Computed values

GGA-PBEsol predicts that a (110)-oriented surface of intermetallic YAuCuIn (F-43m) (4.8-Å-thick slab) has a work function of 3.75 eV.
HSE06 predicts that intermetallic CaLaPdAu (F-43m) has a calculated band gap E_g of 0.00 eV.
GGA-PBEsol predicts that Zr4Ta2Si4C (C2/m) has a bulk modulus K of 109 GPa.
GGA-PBEsol gives a (100)-oriented surface of Cs2NbCl4I2 (I4/mmm) (15.4-Å-thick slab) a surface energy of 0.09 J m⁻².
HSE06 predicts that BaSrZnSeO6 (F-43m) (remark: doubtful) has a m_h* (harmonic average over directions) of 1.246 m0.
GGA-PBEsol gives intermetallic MgAgBi (F-43m) a cell volume per atom of 24.4 Å³/atom.
GGA-PBEsol predicts that magnesium silicide (Mg3Si2) (P4_32_12) (remark: without LO-TO splitting) has a highest phonon wavenumber at q = 0 (without LO–TO splitting) of 378 1/cm.
r2SCAN+SOC gives Sr substituting for La in La3CSb (Pm-3m) (1 in 24) a N(E) within ~0.4 eV of E_F of 0.662 states/eV per atom.
r²SCAN gives a slab cut parallel to the (0001) plane of Fe (iron) (~8 Å thick, outermost Fe replaced by In) a N(E) within ~0.2 eV of E_F of 0.414 states/eV per atom, a spin polarization near the Fermi level of -18.49 % and a largest local magnetic moment (spin contribution) of 2.581 μB.
r²SCAN gives the (11-20) surface of Li2S (P63/mmc) (3.9 Å film) a VBM depth below vacuum of 4.87 eV.
GGA-PBEsol predicts that a (10-10)-oriented surface of intermetallic GdNiAl (P-62m) (17.7-Å-thick slab) has a surface energy of 1.58 J m⁻².
r2SCAN+rVV10+SOC predicts that a substitutional Ir impurity at the Rh site (Ir_Rh) in intermetallic V7Rh (Im-3m) (1/4 substitution) has a N(E) within ~0.4 eV of E_F of 1.172 states/eV per atom.